Q: What does r²SCAN+rVV10 give for a rhombohedral CuInO2(11-20)/tetragonal SnO2(110) stack, fit 2?
A: The work of separation is 1.55 J/m², the shortest distance across is 2.08 Å and the interface dipole is -1.18 eV.

Q: What does r²SCAN+rVV10 give for Pnma PtGe(011) on P63mc BeO(10-10) (remark: this method failed a lab check: work of separation)?
A: The work of separation is 0.547 J/m².

Task: estimate the r²SCAN+rVV10 result for an orthorhombic BaSiO3(001)/hexagonal InGaO3(0001) stack.
Answer: work of separation 1.14 J/m², shortest distance across 1.90 Å and interface dipole -1.62 eV

Q: What does r²SCAN+rVV10 give for a tetragonal LaOBr(001)/cubic Si(100) stack?
A: The work of separation is 0.521 J/m², the shortest distance across is 2.57 Å and the interface dipole is -0.503 eV.